* Cd2PI, nanosheet: PBE nearest-neighbor distance averaged over all atoms 2.636 Å, height difference Δz between the highest and lowest atoms 4.215 Å, cell length a 4.420 Å, mean bond length between the P site and its 4 nearest neighbours 2.536 Å